Computed values

[r²SCAN] ScY₂P₃ (space group P-3m1): field gradient Vzz (Y) = 0.03 ×10²¹ V/m², field gradient Vzz (Sc) = 0.04 ×10²¹ V/m², field gradient's asymmetry (Sc) = 0.00, quadrupole coupling size (Sc) = 0.220 MHz, highest NQR line (Sc) = 0.047 MHz
[r2SCAN+rVV10] CaYAgTe2S (space group Cmcm): field gradient Vzz (Y) = -1.67 ×10²¹ V/m², field gradient's asymmetry (Y) = 0.82, field gradient Vzz (Te) = 14.6 ×10²¹ V/m², field gradient's asymmetry (Te) = 0.12, field gradient Vzz (S) = 4.09 ×10²¹ V/m², field gradient's asymmetry (S) = 1
[r2SCAN+rVV10] Rb2VSe2S (space group C2/m): field gradient Vzz (V) = 6.64 ×10²¹ V/m², field gradient's asymmetry (V) = 0.43, quadrupole coupling size (V) = 8.35 MHz, highest NQR line (V) = 1.75 MHz, field gradient Vzz (S) = -1.90 ×10²¹ V/m², field gradient's asymmetry (S) = 0.37
[r²SCAN] IrSrSiN (space group P4/nmm): field gradient Vzz (Sr) = -1.72 ×10²¹ V/m², field gradient's asymmetry (Sr) = 0.00, quadrupole coupling size (Sr) = 12.7 MHz, highest NQR line (Sr) = 2.12 MHz, field gradient Vzz (Si) = -4.61 ×10²¹ V/m², field gradient's asymmetry (Si) = 0.00
[r²SCAN] KNa3Au2As2 (space group Pm): field gradient Vzz (K) = -1.15 ×10²¹ V/m², field gradient's asymmetry (K) = 0.68, quadrupole coupling size (K) = 1.67 MHz, highest NQR line (K) = 0.898 MHz
[r²SCAN] VPbNaO₅ (space group C2/c): field gradient Vzz (Na) = 1.42 ×10²¹ V/m², field gradient's asymmetry (Na) = 0.84, quadrupole coupling size (Na) = 3.58 MHz, highest NQR line (Na) = 1.99 MHz, field gradient Vzz (Pb) = -38.3 ×10²¹ V/m², field gradient's asymmetry (Pb) = 0.05
[r²SCAN] SnMg₂S₄ (space group P4₁22): field gradient Vzz (Sn) = 1.73 ×10²¹ V/m², field gradient's asymmetry (Sn) = 0.82
[r2SCAN+U] MnMgO₃ (space group Pnma): field gradient Vzz (Mg) = -1.48 ×10²¹ V/m², field gradient's asymmetry (Mg) = 0.71, quadrupole coupling size (Mg) = 7.12 MHz, highest NQR line (Mg) = 1.98 MHz, field gradient Vzz (Mn) = 1.56 ×10²¹ V/m², field gradient's asymmetry (Mn) = 0.37
[r²SCAN] AgCaBaF₇ (space group P2₁/c): field gradient Vzz (Ag) = -3.41 ×10²¹ V/m², field gradient's asymmetry (Ag) = 0.14, field gradient Vzz (Ba) = 5.74 ×10²¹ V/m², field gradient's asymmetry (Ba) = 0.56, quadrupole coupling size (Ba) = 32.7 MHz, highest NQR line (Ba) = 17.2 MHz
[r2SCAN+rVV10] Cs3RbW2S8 (space group P-3m1): field gradient Vzz (Rb) = -4.18 ×10²¹ V/m², field gradient's asymmetry (Rb) = 0.00, quadrupole coupling size (Rb) = 13.5 MHz, highest NQR line (Rb) = 6.75 MHz, field gradient Vzz (W) = -4.57 ×10²¹ V/m², field gradient's asymmetry (W) = 0.00
[r2SCAN+rVV10] InY₆Ge₂Te₃ (space group C2/m): field gradient Vzz (In) = 12.8 ×10²¹ V/m², field gradient's asymmetry (In) = 0.61, quadrupole coupling size (In) = 239 MHz, highest NQR line (In) = 38.6 MHz, field gradient Vzz (Ge) = 1.00 ×10²¹ V/m², field gradient's asymmetry (Ge) = 0.88
[r²SCAN] Cu₂Mg₄Sr (space group P4₂/mnm): field gradient Vzz (Sr) = -0.97 ×10²¹ V/m², field gradient's asymmetry (Sr) = 0.41, quadrupole coupling size (Sr) = 7.16 MHz, highest NQR line (Sr) = 1.18 MHz, field gradient Vzz (Mg) = 0.79 ×10²¹ V/m², field gradient's asymmetry (Mg) = 0.84
[r²SCAN] NiAs-type beryllium telluride: field gradient Vzz (Be) = 0.08 ×10²¹ V/m², field gradient's asymmetry (Be) = 0.00, quadrupole coupling size (Be) = 0.109 MHz, highest NQR line (Be) = 0.054 MHz
[r²SCAN] Al₉Pd₂La (space group I4₁/amd): field gradient Vzz (La) = -1.66 ×10²¹ V/m², field gradient's asymmetry (La) = 0.00, quadrupole coupling size (La) = 8.25 MHz, highest NQR line (La) = 1.77 MHz, field gradient Vzz (Pd) = 1.95 ×10²¹ V/m², field gradient's asymmetry (Pd) = 0.14
[r2SCAN+U] Nb₃VP₆O₂₄ (space group P1): field gradient Vzz (V) = 8.08 ×10²¹ V/m², field gradient's asymmetry (V) = 0.05, quadrupole coupling size (V) = 10.2 MHz, highest NQR line (V) = 2.18 MHz
[r2SCAN+rVV10] Ba2TeS (space group P63/mmc): field gradient Vzz (S) = -0.66 ×10²¹ V/m², field gradient's asymmetry (S) = 0.00, quadrupole coupling size (S) = 1.10 MHz, highest NQR line (S) = 0.552 MHz
[r²SCAN] ZnRh₃Mg₃ (space group Cmmm): field gradient Vzz (Zn) = 3.97 ×10²¹ V/m², field gradient's asymmetry (Zn) = 0.68, quadrupole coupling size (Zn) = 11.7 MHz, highest NQR line (Zn) = 3.27 MHz
[r²SCAN] AgNaCsF₆ (space group C2): field gradient Vzz (Cs) = -8.09 ×10²¹ V/m², field gradient's asymmetry (Cs) = 0.17, quadrupole coupling size (Cs) = 0.671 MHz, highest NQR line (Cs) = 0.143 MHz, field gradient Vzz (Na) = 0.81 ×10²¹ V/m², field gradient's asymmetry (Na) = 0.69
[r²SCAN] MgRb₄F₆ (space group R-3c): field gradient Vzz (Mg) = 0.032 ×10²¹ V/m², field gradient's asymmetry (Mg) = 0.00, quadrupole coupling size (Mg) = 0.154 MHz, highest NQR line (Mg) = 0.046 MHz, field gradient Vzz (F) = 2.69 ×10²¹ V/m², field gradient's asymmetry (F) = 0.25
[r2SCAN+rVV10] C₁₆H₁₄Cl₂Cu₂N₂O₂ (space group P2₁/c): field gradient Vzz (Cl) = 8.50 ×10²¹ V/m², field gradient's asymmetry (Cl) = 0.79, quadrupole coupling size (Cl) = 16.8 MHz, highest NQR line (Cl) = 9.22 MHz
[r²SCAN] SnZrPd₂ (space group P6₃/mmc): field gradient Vzz (Pd) = -2.94 ×10²¹ V/m², field gradient's asymmetry (Pd) = 0.00, quadrupole coupling size (Pd) = 46.9 MHz, highest NQR line (Pd) = 14.1 MHz, field gradient Vzz (Zr) = -5.74 ×10²¹ V/m², field gradient's asymmetry (Zr) = 0.00
[r2SCAN+U+rVV10] MoAg₃Br₆Cl₂ (space group C2/m): field gradient Vzz (Mo) = 0.75 ×10²¹ V/m², field gradient's asymmetry (Mo) = 0.51, quadrupole coupling size (Mo) = 0.398 MHz, highest NQR line (Mo) = 0.114 MHz, field gradient Vzz (Cl) = -15.9 ×10²¹ V/m², field gradient's asymmetry (Cl) = 0.57
[r2SCAN+rVV10] ZrHI3 (space group Ima2): field gradient Vzz (Zr) = 12.0 ×10²¹ V/m², field gradient's asymmetry (Zr) = 0.94, quadrupole coupling size (Zr) = 51.2 MHz, highest NQR line (Zr) = 13.7 MHz, field gradient Vzz (H) = 0.99 ×10²¹ V/m², field gradient's asymmetry (H) = 0.17
[r²SCAN] Pd₇Se₂ (space group P2₁/c): field gradient Vzz (Se) = 3.87 ×10²¹ V/m², field gradient's asymmetry (Se) = 0.80